Computed values

Q: What does r2SCAN+rVV10 give for FeTa$_{2}$Se$_{6}$ [P6$_{3}$/mcm]?
A: The enthalpy of formation is -0.71 eV per atom.